{"compound": "pristine (110) surface of rutile SnO2", "system": "ordered monolayer of the amine C4H11N (R-NH2 → RNH2*, R = butyl), 2.33 molecules per nm², 1 per cell", "method": "r2SCAN+rVV10 on rev-vdW-DF2 geometries", "remark": "not checked against measurements; sensitive to the slab's thickness", "grafting energy per molecule from the vapour onto the ungrafted surface (favourable when negative) [eV]": -2.33}
{"compound": "disilicon dinitride oxide (Si2N2O)", "system": "Si primary knock-on atom (PKA), sinoite structure, axes c < b < a, bonded to 3 N and 1 O, 200-atom cell at 0 K, kicked about 3° off the line of one of its bonds, towards that neighbour, 3° from pointing at a bonded neighbour, 97° from the c axis, on a line that passes 0.1 Å from the O atom 1.6 Å ahead, one trajectory after a recoil of 32.6 eV", "method": "r2SCAN molecular dynamics", "PE at 37.39 fs, referenced to the perfect lattice [eV]": 22.46, "PE at 56.9 fs, referenced to the perfect lattice [eV]": 23.50, "PE at 82 fs, referenced to the perfect lattice [eV]": 22.39, "PE at 123.86 fs, referenced to the perfect lattice [eV]": 20.95, "PE at 184.96 fs, referenced to the perfect lattice [eV]": 17.97, "PE at 276.7 fs, referenced to the perfect lattice [eV]": 15.62}
{"compound": "aluminium arsenide (AlAs)", "space_group": "F-43m", "system": "Fe_Al at the Al core of the 30° Shockley partial dislocation, Burgers vector 1/6⟨112⟩, line along ⟨110⟩, glide plane (111), core structure: glide set, with its core atoms paired along the line, one defect per 16.1 Å of line", "method": "HSE06 on r2SCAN geometries", "remark": "not checked against measurements", "equilibrium charge state q at the dislocation core for E_F = E_VBM + E_g/2 [e]": 1, "stable q (bulk site, E_F − E_V = E_g/2) [e]": -1, "(0/-1) transition level above the bulk valence band maximum for the defect in bulk material [eV]": 0.82}
{"compound": "reaction Ni(iPr-amd)2* → Ni(CH3CH(CH3)NC(CH2)NCH(CH3)CH3)(iPr-amd)* + H* on Ni/Si-terminated NiSi(111) precovered with 1.3 N(CH3)2 per nm²", "system": "1.54 nm² cell, iPr-amd: N,N'-diisopropylacetamidinate", "method": "RPBE//rev-vdW-DF2", "remark": "the layer rearranges into a higher form than its reference, and a lower one may exist; the reactant is unbound in this method, so this means little", "forward barrier E_a,fwd, referenced to the adsorbed reactant [eV]": 1.35}
{"compound": "Σ3 (111) symmetric tilt grain boundary about the [1-10] axis in CsCl-type RuAl, with Ni substituting for Al", "system": "6.49 solute atoms per nm²", "method": "r2SCAN", "remark": "the functionals differ on the solute's moment", "magnetic moment of the Ni impurity [μ_B]": 0.24}
{"compound": "amorphous In-Ga oxide (In:Ga = 1:5)", "system": "O atom (bonded to 1 In and 2 Ga; 3.24 Å from the defect) at an O vacancy holding two H (charge +2; as one H on metal and a hydroxyl; the missing O was bonded to 1 In and 2 Ga; nearest metals Ga at 1.8 Å, Ga at 1.9 Å, In at 2.3 Å, Ga at 3.1 Å and Ga at 3.3 Å)", "method": "LAK on r2SCAN geometries", "remark": "such values missed their lab check; a learned potential made the glass", "nuclear quadrupole coupling constant C_Q of ¹⁷O [MHz]": 4.84}
{"compound": "Al2O3/Al0.25Ga0.75N(0001) stack", "system": "Al atom (bonded to 4 O at 1.75 to 1.84 Å; 2.2 Å from the defect's centre; 4.1 Å into the amorphous Al2O3 from the interface at the Ga face (0001) of Al0.25Ga0.75N) at an O vacancy (charge +2; 3.6 Å into the amorphous Al2O3 from the interface at the Ga face (0001) of Al0.25Ga0.75N) in a stack", "method": "HSE06 ΔSCF", "remark": "atoms' shifts narrowly missed their lab check; one small model of the interface; the glass has partly ordered; includes a wider rearrangement of the stack; the frozen core made Al's shifts 12% off in test molecules; includes this model's interface dipole", "Al 2p core-level shift (CLS) from the mean binding energy inside the Al0.25Ga0.75N in the absence of the defect [eV]": 2.67}
{"compound": "monoclinic hafnium dioxide", "system": "Nb_Hf-Ba_Hf pair, charge -1", "method": "r2SCAN", "remark": "such values missed their lab check, which had only other elements", "initial-state chemical shift of the hafnium 4f binding energy for one atom 3.7 Å from the centre of the defect, referenced to the perfect lattice [eV]": -0.43, "initial-state chemical shift of the hafnium 4f binding energy for one atom 4.4 Å from the centre of the defect, referenced to the perfect lattice [eV]": -0.08}
{"compound": "Zr–O bond cleavage in Zr(OH)3-OZr(OH)3 (a cluster model of ZrO2) by HF together with H3O⁺ in aqueous solution", "system": "3 further explicit waters, etchant at 1 mol/L, its parts already together, a path on which the metal first binds the new group", "method": "ωB97M-V/C-PCM//B3LYP-D4", "remark": "this method missed its lab check; includes the metal's uptake of water; the metal may hold too few waters; forms with a further bridge, which can be much lower, were left out", "relative Gibbs energy of intermediate 1 (bond intact, new group other than H2O on the metal center, 25 °C, separated reactants = 0) [kJ/mol]": -224.6, "TS2 free energy vs. free reactants (2 H transfers, 25 °C) [kJ/mol]": -183.3, "free energy of intermediate 2, with the bond unbroken and a new non-aqua ligand on the metal centre, relative to the isolated reactants at 25 °C [kJ/mol]": -228.7, "G_rel of the 3rd TS (Zr-O bond-breaking step, T = 25 °C, zero at isolated reactants) [kJ/mol]": -169.6}
{"compound": "gas-phase reaction of Ir(hfac)(CO)2 with HCl giving IrCl(CO)2 and hexafluoroacetylacetone (enol form)", "system": "Hhfac: hexafluoroacetylacetone (enol), hfac: hexafluoroacetylacetonate", "method": "transition-state theory with Eckart tunneling on PBE0-D3(BJ)//ωB97X-D3(BJ)", "remark": "the same calculation in ωB97M-V missed its lab check on rates", "decadic logarithm of the reaction rate constant in cm³ per molecule per second at 100 °C in the high-pressure limit": -23.7, "decadic logarithm of the reaction rate constant in cm³ per molecule per second at 200 °C in the high-pressure limit": -21.4, "decadic logarithm of the reaction rate constant in cm³ per molecule per second at 300 °C in the high-pressure limit": -19.8, "decadic logarithm of the reaction rate constant in cm³ per molecule per second at 400 °C in the high-pressure limit": -18.7}
{"compound": "bare (1-102) surface of α-Al2O3", "system": "O atom (in C2H3O2; bonded to C, and to Al of the surface; accepting an H bond from O; one of 2 alike) of reacted acetic acid (split into C2H3O2 (on Al) and H (on O)), coverage 0.82 per nm²", "method": "HSE06 ΔSCF on r2SCAN+rVV10 geometries", "remark": "other products may be lower", "O 1s core ionization energy (relative to the vacuum level of the surface with no adsorbate, calibrated using one experimental peak) [eV]": 537.70, "O 1s chemical shift referenced to the substrate's own O 1s line [eV]": 1.80}
{"compound": "a Ga vacancy near the interface of SiO2 on the polar faces of GaN", "system": "3.9 Å into the GaN from interface 2, the N face, (000-1), of GaN against SiO2, at a site bonded to 4 N", "method": "r2SCAN", "remark": "one site in one model; the same calculation in HSE06 missed its lab check", "ε(0/-1) − E_VBM, GaN [eV]": 0.87, "ε(-1/-2) − E_VBM, GaN [eV]": 1.28}